Computed values

With PET-MAD-S 1.6 (machine-learned potential), we obtain for LaCdSi2 (#164) a second-order elastic constant C44 of 26.91 GPa, a Poisson's ratio (Voigt–Reuss–Hill average) of 0.315, an isotropic aggregate VP of 4.455 km/s, an aggregate shear-wave velocity VS of 2.317 km/s and a θD from the mean sound velocity of 269.9 K. Calculations on SrZrPt2Zn2 (P-3m1) with PET-OMAD-S (machine-learned potential) yield a second-order elastic constant C44 of 22.44 GPa, a Poisson's ratio (Voigt–Reuss–Hill average) of 0.356, an isotropic aggregate VP of 3.449 km/s, an aggregate shear-wave velocity VS of 1.629 km/s and a θD from the mean sound velocity of 200.6 K. Calculations on InAl2PBi2 (#156) with PET-MAD-S 1.6 (machine-learned potential) yield a second-order elastic constant C44 of 24.18 GPa, a Poisson's ratio (Voigt–Reuss–Hill average) of 0.291, an isotropic aggregate VP of 3.753 km/s, an aggregate shear-wave velocity VS of 2.038 km/s and a θD from the mean sound velocity of 218.2 K. Calculations on Sr2Rh (#225) with DFT (PBEsol) yield a second-order elastic constant C44 of 5.32 GPa and a Poisson's ratio (Voigt–Reuss–Hill average) of 0.336. With PET-MAD-S 1.6 (machine-learned potential), we obtain for SrInO6I (#149) a second-order elastic constant C44 of 35.19 GPa, a Poisson's ratio (Voigt–Reuss–Hill average) of 0.297, an isotropic aggregate VP of 5.145 km/s, an aggregate shear-wave velocity VS of 2.763 km/s and a θD from the mean sound velocity of 373.4 K. With HSE06 hybrid DFT, we obtain for RhPdCuAl (F-43m) a second-order elastic constant C44 of 102.6 GPa, a Poisson's ratio (Voigt–Reuss–Hill average) of 0.307, an isotropic aggregate VP of 5.641 km/s, an aggregate shear-wave velocity VS of 2.978 km/s and a θD from the mean sound velocity of 419.1 K. With MACE-MPA-0 (machine-learned potential), we obtain for Ca2Pt3Sb (#166) a second-order elastic constant C44 of 30.52 GPa, a Poisson's ratio (Voigt–Reuss–Hill average) of 0.315, an isotropic aggregate VP of 3.814 km/s, an aggregate shear-wave velocity VS of 1.981 km/s and a θD from the mean sound velocity of 241.7 K. Calculations on MgZn5O6 (#164) with rigid-ion Morse (force field) yield a second-order elastic constant C44 of 106.5 GPa, a Poisson's ratio (Voigt–Reuss–Hill average) of 0.251, an isotropic aggregate VP of 7.034 km/s, an aggregate shear-wave velocity VS of 4.054 km/s and a θD from the mean sound velocity of 641.3 K.